Calculated properties

| Crystal | Symmetry | System | Functional | Thermopower S with 1e+18 carriers/cm³ at 900 K [uV/K] | Thermopower S with 1e+19 carriers/cm³ at 900 K [uV/K] | Thermopower S with 1e+20 carriers/cm³ at 900 K [uV/K] | Thermopower S with 1e+21 carriers/cm³ at 900 K [uV/K] |
|---|---|---|---|---|---|---|---|
| MgO₃Zr | R3̄ | mobile holes (h⁺) | r2SCAN + spin-orbit coupling | 903 | 704 | 506 | 308 |